Simulation summary

According to HSE06 on r2SCAN geometries, an O atom (bonded to 2 In and 1 Zn; to 3 In and 1 Zn without the defect; 3.77 Å from the defect) at an O vacancy holding one H (charge -1; as H on metal; the missing O was bonded to 2 In and 1 Ga; nearest metals In at 1.9 Å, Ga at 1.9 Å, In at 2.1 Å, Zn at 3.9 Å and Zn at 3.9 Å) in underdense amorphous InGaZnO4 of density 5.53 g/cm³ (remark: such values missed their lab check; a learned potential made the glass; metals trap two of the electrons, and in HSE06 such forms are almost never as stable as charge +1) has a ¹⁷O QCC (C_Q) of 5.87 MHz.

According to r2SCAN with semicore states, an O atom (bonded to 2 In, 1 Ga and 1 Zn at 1.92 to 2.21 Å) in non-crystalline In–Ga–Zn oxide with [In]:[Ga]:[Zn] = 5:1:3 (melt-quench model no. 4, without defects) (remark: such values missed their lab check; a learned potential made the glass) has a ¹⁷O QCC (C_Q) of 1.55 MHz.

At the HSE06 on r2SCAN geometries level, an O atom (bonded to 1 In and 3 Zn; 2.73 Å from the defect) at interstitial H (charge -1; as a hydroxyl; nearest metals Zn at 2.4 Å, Zn at 2.5 Å, Zn at 2.5 Å, Zn at 2.6 Å and Zn at 2.7 Å) in amorphous In-Zn mixed oxide with a molar In-to-Zn ratio of 1:5 (remark: such values missed their lab check; a learned potential made the glass; metals trap two of the electrons, and in HSE06 such forms are almost never as stable as charge +1; includes a lasting rearrangement of the glass) shows a ¹⁷O QCC (C_Q) of -1.32 MHz.

According to DFT (r2SCAN), an O atom (bonded to 3 In; 3.57 Å from the defect) at interstitial H (charge +1; as a hydroxyl; nearest metals In at 2.7 Å, In at 2.8 Å, In at 3.1 Å, In at 3.2 Å and In at 3.2 Å) in In2O3 (amorphous) (remark: such values missed their lab check; a learned potential made the glass; includes a lasting rearrangement of the glass) has a ¹⁷O QCC (C_Q) of 4.61 MHz and an asymmetry ηQ of the quadrupole coupling tensor of 0.12.

According to HSE06 on r2SCAN geometries, an O atom (bonded to 2 Ga and 1 Zn; 2.88 Å from the defect) at an O vacancy holding one H (charge +1; as H on metal; the missing O was bonded to 3 Ga; nearest metals Ga at 2.0 Å, Ga at 2.4 Å, Ga at 2.5 Å, Ga at 3.1 Å and Zn at 3.5 Å) in amorphous Ga-Zn mixed oxide with a molar Ga-to-Zn ratio of 5:1 (remark: such values missed their lab check; a learned potential made the glass) has a ¹⁷O QCC (C_Q) of 5.34 MHz.

At the DFT (r2SCAN) level, an O atom (bonded to 1 In, 1 Ga and 1 Zn at 1.84 to 2.25 Å) in non-crystalline In–Ga–Zn oxide with [In]:[Ga]:[Zn] = 1:1:2 (melt-quench model no. 4, without defects) (remark: such values missed their lab check; a learned potential made the glass) shows a ¹⁷O QCC (C_Q) of 3.71 MHz and an asymmetry ηQ of the quadrupole coupling tensor of 0.79.

According to HSE06 on r2SCAN geometries, an O atom (bonded to 2 Ga and 1 Zn at 1.82 to 1.94 Å) in amorphous In-Ga-Zn oxide (In:Ga:Zn = 1:4:1) (defect-free, quenched sample 1) (remark: such values missed their lab check; a learned potential made the glass) has a ¹⁷O QCC (C_Q) of 5.82 MHz.

At the DFT (r2SCAN) level, an O atom (bonded to 3 In; 2.88 Å from the defect) at interstitial H (charge -1; as H on metal; nearest metals Zn at 1.6 Å, In at 2.1 Å, In at 2.3 Å, Zn at 2.6 Å and Zn at 3.1 Å) in amorphous In-Zn mixed oxide with a molar In-to-Zn ratio of 1:1 (remark: such values missed their lab check; a learned potential made the glass; usually not the lowest form at this charge; includes a lasting rearrangement of the glass) shows a ¹⁷O QCC (C_Q) of 4.29 MHz and an asymmetry ηQ of the quadrupole coupling tensor of 0.48.

According to HSE06 on r2SCAN geometries, an O atom (bonded to 1 Ga and 2 Zn; 3.77 Å from the defect) at interstitial H (charge +1; as a hydroxyl; nearest metals Zn at 2.4 Å, Zn at 2.6 Å, Zn at 2.6 Å, Zn at 3.0 Å and Ga at 3.0 Å) in amorphous Ga-Zn oxide (Ga:Zn = 1:5) (remark: such values missed their lab check; a learned potential made the glass) has a ¹⁷O QCC (C_Q) of 4.23 MHz.

According to LAK on r2SCAN geometries, an O atom (bonded to 2 Ga and 1 Zn; 3.43 Å from the defect) at interstitial H (charge -1; as a hydroxyl; nearest metals Zn at 2.4 Å, Ga at 2.5 Å, Zn at 2.6 Å, Ga at 2.7 Å and Zn at 2.7 Å) in non-crystalline In–Ga–Zn oxide with [In]:[Ga]:[Zn] = 1:2:1 (remark: such values missed their lab check; a learned potential made the glass; it may ionize in a larger cell; metals trap two of the electrons, and in HSE06 such forms are almost never as stable as charge +1) has a ¹⁷O QCC (C_Q) of 4.37 MHz.

According to DFT (r2SCAN), an O atom (bonded to 3 Ga; 2.72 Å from the defect) at an O vacancy (charge +2; the missing O was bonded to 4 Ga; nearest metals Ga at 2.1 Å, Ga at 2.2 Å, Ga at 2.3 Å, Ga at 2.4 Å and Ga at 3.3 Å) in Ga2O3 (amorphous) (remark: such values missed their lab check; a learned potential made the glass; the sign means little, as η is near 1) has a ¹⁷O QCC (C_Q) of -4.02 MHz and an asymmetry ηQ of the quadrupole coupling tensor of 0.93.

According to LAK on r2SCAN geometries, an O atom (bonded to 4 In at 2.10 to 2.38 Å) in amorphous In-Ga-Zn oxide (In:Ga:Zn = 2:1:1) (defect-free, quenched sample 1) (remark: such values missed their lab check; a learned potential made the glass; the sign means little, as η is near 1) has a ¹⁷O QCC (C_Q) of -1.25 MHz.

At the HSE06 on r2SCAN geometries level, an O atom (bonded to 3 In and 1 Zn at 2.13 to 2.16 Å) in amorphous In-Zn mixed oxide with a molar In-to-Zn ratio of 5:1 (melt-quench model no. 2, without defects) (remark: such values missed their lab check; a learned potential made the glass) shows a ¹⁷O QCC (C_Q) of 2.67 MHz.

At the DFT (r2SCAN) level, an O atom (bonded to 3 In and 1 Ga; 2.71 Å from the defect) at interstitial H (charge -1; as H on metal; nearest metals In at 1.9 Å, In at 2.3 Å, In at 2.7 Å, In at 3.2 Å and Ga at 3.4 Å) in amorphous In-Ga mixed oxide with a molar In-to-Ga ratio of 1:1 (remark: such values missed their lab check; a learned potential made the glass; usually not the lowest form at this charge) shows a ¹⁷O QCC (C_Q) of -2.20 MHz and an asymmetry ηQ of the quadrupole coupling tensor of 0.09.

According to HSE06 on r2SCAN geometries, an O atom (bonded to 4 In at 2.11 to 2.32 Å) in amorphous In-Ga oxide (In:Ga = 3:1) (defect-free, quenched sample 4) (remark: such values missed their lab check; a learned potential made the glass) has a ¹⁷O QCC (C_Q) of -1.55 MHz.

According to HSE06 on r2SCAN geometries, an O atom (bonded to 1 In and 2 Ga; 2.84 Å from the defect) at an O vacancy holding one H (charge +1; as H on metal; the missing O was bonded to 1 Ga and 2 Zn; nearest metals Ga at 1.8 Å, Zn at 1.9 Å, Zn at 2.3 Å, Zn at 2.6 Å and Ga at 3.3 Å) in non-crystalline In–Ga–Zn oxide with [In]:[Ga]:[Zn] = 1:3:6 (remark: such values missed their lab check; a learned potential made the glass) has a ¹⁷O QCC (C_Q) of 5.40 MHz.

According to r2SCAN with semicore states, an O atom (bonded to 3 In and 1 Ga at 1.97 to 2.25 Å) in amorphous In-Ga mixed oxide with a molar In-to-Ga ratio of 2:1 (melt-quench model no. 2, without defects) (remark: such values missed their lab check; a learned potential made the glass) has a ¹⁷O QCC (C_Q) of 2.28 MHz.

According to DFT (r2SCAN), an O atom (bonded to 2 In and 2 Zn; 3.62 Å from the defect) at interstitial H (charge -1; as a hydroxyl; nearest metals Zn at 2.4 Å, Zn at 2.6 Å, Ga at 2.7 Å, In at 2.8 Å and In at 2.8 Å) in amorphous In-Ga-Zn oxide (In:Ga:Zn = 4:2:3) (remark: such values missed their lab check; a learned potential made the glass; metals trap two of the electrons, and in HSE06 such forms are almost never as stable as charge +1) has a ¹⁷O QCC (C_Q) of -2.00 MHz and an asymmetry ηQ of the quadrupole coupling tensor of 0.77.

According to DFT (r2SCAN), an O atom (bonded to 1 In and 3 Zn; 3.72 Å from the defect) at interstitial H (charge -1; as a hydroxyl; nearest metals Zn at 2.4 Å, Zn at 2.4 Å, In at 2.5 Å, In at 2.6 Å and Zn at 3.4 Å) in amorphous In-Zn mixed oxide with a molar In-to-Zn ratio of 1:3 (remark: such values missed their lab check; a learned potential made the glass; it may ionize in a larger cell; metals trap two of the electrons, and in HSE06 such forms are almost never as stable as charge +1; the sign means little, as η is near 1) has a ¹⁷O QCC (C_Q) of 1.36 MHz and an asymmetry ηQ of the quadrupole coupling tensor of 0.98.

According to DFT (r2SCAN), an O atom (bonded to 2 In and 2 Zn at 1.96 to 2.20 Å) in non-crystalline In–Ga–Zn oxide with [In]:[Ga]:[Zn] = 2:3:1 (melt-quench model no. 1, without defects) (remark: such values missed their lab check; a learned potential made the glass) has a ¹⁷O QCC (C_Q) of -1.96 MHz and an asymmetry ηQ of the quadrupole coupling tensor of 0.46.

According to DFT (r2SCAN), an O atom (bonded to 2 In and 2 Zn at 1.96 to 2.12 Å) in non-crystalline In–Ga–Zn oxide with [In]:[Ga]:[Zn] = 5:1:6 (melt-quench model no. 3, without defects) (remark: such values missed their lab check; a learned potential made the glass) has a ¹⁷O QCC (C_Q) of 3.34 MHz and an asymmetry ηQ of the quadrupole coupling tensor of 0.46.

According to DFT (r2SCAN), an O atom (bonded to 2 Ga and 1 Zn; 2.85 Å from the defect) at interstitial H (charge -1; as a hydroxyl; nearest metals Zn at 2.4 Å, In at 2.7 Å, In at 2.8 Å, Ga at 2.8 Å and Ga at 3.0 Å) in amorphous In-Ga-Zn oxide (In:Ga:Zn = 1:3:2) (remark: such values missed their lab check; a learned potential made the glass; it may ionize in a larger cell; metals trap two of the electrons, and in HSE06 such forms are almost never as stable as charge +1) has a ¹⁷O QCC (C_Q) of 5.58 MHz and an asymmetry ηQ of the quadrupole coupling tensor of 0.47.